First-principles data

In3Ga3NPSb4 in Pmm2 was studied in GGA-PBEsol (remark: doubtful: the cell and its end members may not have kept one structure), where its formation energy referenced to the Pmm2 phases of In6NPSb4 and Ga6NPSb4 equals 29.73 meV atom⁻¹.